First-principles data

Within r2SCAN, F6 K1 Na1 Rb1 Tl1 (P21) is found to have a density of 4.36 g/cm³, an energy above competing phases of 55 meV/atom and a cohesive energy of 3.62 eV/atom.